Computed values

We ran r2SCAN+rVV10 on orthorhombic CuRb2Cl3F [Amm2] and found that its formation energy is -1.87 eV per atom.
We ran r²SCAN on SrAg2F4 [Cmmm] and found that its formation energy is -2.40 eV per atom.
We ran r²SCAN on orthorhombic Ir2WTa [Pmmm] and found that its formation energy is -0.47 eV per atom.
We ran r2SCAN+rVV10 on monoclinic ZrU2Rb2S6 [C2/m] and found that its formation energy is -1.79 eV per atom.
We ran r²SCAN on trigonal RhZnF6 [P-31c] and found that its formation energy is -2.04 eV per atom.
When orthorhombic Ir6Ta5Mg [Immm] is calculated with r²SCAN, the formation energy is -0.66 eV per atom.
We ran r2SCAN+U on monoclinic PuHgCuO5 [C2/c] and found that its formation energy is -1.62 eV per atom.
When C18H12Br5Fe2N6S6 [R3] is calculated with r2SCAN+rVV10, the formation energy is -0.07 eV per atom.
When BaRhV2O8 [P-3] is calculated with r²SCAN, the formation energy is -2.31 eV per atom.
When orthorhombic Rh4Mg9Sc11 [Cmmm] is calculated with r²SCAN, the formation energy is -0.38 eV per atom.
When monoclinic C9H14Cl6N2O4 [P2_1] is calculated with r2SCAN+rVV10, the formation energy is -0.44 eV per atom.
We ran r²SCAN on orthorhombic Pu2ThN4 [Cmcm] and found that its formation energy is -1.55 eV per atom.
When trigonal Rh2SrO6 [P-31m] is calculated with r²SCAN, the formation energy is -1.32 eV per atom.
When orthorhombic Rh8La4P9 [Cmcm] is calculated with r²SCAN, the formation energy is -1.22 eV per atom.
When KSrUBr6 [P-31c] is calculated with r2SCAN+U, the formation energy is -2.05 eV per atom.
We ran r2SCAN+rVV10 on orthorhombic BeK2SiSe4 [Fddd] and found that its formation energy is -1.05 eV per atom.